Computed values

crystal; symmetry; case; theory; remark; Sn 3d BE shift vs. pristine crystal [eV]; initial-state contribution to the Sn 3d core-level shift relative to the perfect crystal [eV]; ΔEB(Sn 3d) due to final-state effects (vs. the pristine host) [eV]
rutile SnO2; P42/mnm; substitutional niobium on the tin site (Nb(Sn)), charge +1, atom: Sn with 6 O at 2.04 to 2.12 Å, 3.2 Å from the defect; r²SCAN ΔSCF; such values missed their lab check, which had only other elements; 0.50; 0.55; -0.05